crystal  symmetry  case  theory  remark  surface energy σ [J m⁻²]
tetragonal CoPt2Ni intermetallic  P4/mmm, tetragonal  (110) slab, film 3.8 angstroms in thickness  SevenNet-l3i5 (machine-learned potential)  -  1.84
monoclinic BaIrCu intermetallic  C2/m, monoclinic  (100) slab, film 5.3 angstroms in thickness  MS1  doubtful: it includes the strain energy of another functional's geometry  0.55
Hf3Pd2In3  P-62m  (10-10) surface, 12.9 Å film  DFT (PBEsol)  -  1.85
tetragonal Zr2AuAg intermetallic  I4/mmm, tetragonal  (100) slab, film 4.2 angstroms in thickness  DFT (PBEsol)  -  1.59
monoclinic TlHfS2Cl  P21/m, monoclinic  (100) slab, film 16.0 angstroms in thickness  r2SCAN meta-GGA  -  0.17
rhombohedral BaAuZnIn intermetallic  R3m, rhombohedral  (11-20) slab, film 11.4 angstroms in thickness  r2SCAN meta-GGA  -  0.62
orthorhombic BaCaCdAsBi  Cmc21, orthorhombic  (100) slab, film 6.8 angstroms in thickness  DFT (PBEsol)  -  0.72
hexagonal Ta2VFe3 intermetallic  P63/mmc, hexagonal  (10-10) slab, film 8.4 angstroms in thickness  PET-OMat-S (machine-learned potential)  -  2.86
cubic palladium silver boride (Pd6Ag2B)  Fm-3m, cubic  (111) slab, film 4.6 angstroms in thickness  DFT (PBEsol)  -  1.46
Co2CuAl2  I4/mmm  (110) surface, 8.0 Å film  r2SCAN meta-GGA  doubtful: it includes the strain energy of another functional's geometry  1.70
orthorhombic Sc5Si2Te2  Cmce, orthorhombic  (001) slab, film 10.8 angstroms in thickness  r2SCAN meta-GGA  -  1.15
trigonal platinum silver telluride (Pt2AgTe3)  P-3m1, trigonal  (0001) slab, film 10.3 angstroms in thickness  MS-PBEl  doubtful: it includes the strain energy of another functional's geometry  0.08
tetragonal Co2PdNi intermetallic  I-4m2, tetragonal  (100) slab, film 7.3 angstroms in thickness  PET-OMat-S (machine-learned potential)  -  2.11
tetragonal barium indium germanide (BaIn4Ge2)  P42/mnm, tetragonal  (001) slab, film 4.5 angstroms in thickness  HSE06 hybrid DFT  doubtful: it includes the strain energy of another functional's geometry  0.47
ScZr2Zn5  I4/mmm  (100) surface, 8.9 Å film  PET-MAD-S 1.6 (machine-learned potential)  -  1.56
KBS2  R-3c  (11-20) surface, 7.8 Å film  BEEF-vdW  doubtful: it includes the strain energy of another functional's geometry  0.30
BaAgI3  C2/m  (001) surface, 15.2 Å film  MACE-MPA-0 (machine-learned potential)  -  0.14
InAl4As4Sb  R3m  (11-20) surface, 4.1 Å film  HSE06 hybrid DFT  -  0.53
monoclinic CdZn4S2Te3  Cm, monoclinic  (010) slab, film 8.3 angstroms in thickness  HSE06 hybrid DFT  -  0.27
tetragonal BeCN2  I-4m2, tetragonal  (100) slab, film 8.9 angstroms in thickness  DFT (PBEsol)  -  0.50
monoclinic Au8Ga3Sn2 intermetallic  C2/m, monoclinic  (100) slab, film 20.0 angstroms in thickness  DFT (PBEsol)  -  0.79
V3Mo  Cmcm  (010) surface, 16.8 Å film  r2SCAN meta-GGA  -  2.75
Ti2ZnO  Cmcm  (001) surface, 4.1 Å film  DFT (PBEsol)  -  1.48
monoclinic In4Bi intermetallic  C2/m, monoclinic  (010) slab, film 7.0 angstroms in thickness  HSE06 hybrid DFT  doubtful: it includes the strain energy of another functional's geometry  0.31
rhombohedral Sr2NiCu intermetallic  R3m, rhombohedral  (11-20) slab, film 4.2 angstroms in thickness  r2SCAN+rVV10  -  0.80
tetragonal WPtNi2 intermetallic  I-4m2, tetragonal  (100) slab, film 3.6 angstroms in thickness  vdW-DF-C09  doubtful: it includes the strain energy of another functional's geometry  3.27
tetragonal Ta5W4 intermetallic  I4/mmm, tetragonal  (110) slab, film 20.5 angstroms in thickness  r2SCAN meta-GGA  -  2.91
cubic lead telluride (PbTe2)  Pa-3, cubic  (001) slab, film 3.8 angstroms in thickness  r2SCAN+rVV10  -  0.40
tetragonal FeCu2Al4 intermetallic  I4/mmm, tetragonal  (101) slab, film 3.8 angstroms in thickness  HSE06 hybrid DFT  doubtful: it includes the strain energy of another functional's geometry  1.60
monoclinic Cs2HfCl4Br2  C2/m, monoclinic  (110) slab, film 12.7 angstroms in thickness  PET-MAD-S 1.6 (machine-learned potential)  -  0.13
hexagonal Ca3PdIn3Sn2 intermetallic  P-62m, hexagonal  (10-10) slab, film 6.5 angstroms in thickness  HSE06 hybrid DFT  doubtful: it includes the strain energy of another functional's geometry  0.84
Ni3Ti-type ZrPt3  -  (0001) slab, film 6.9 angstroms in thickness  EAM (force field)  -  1.76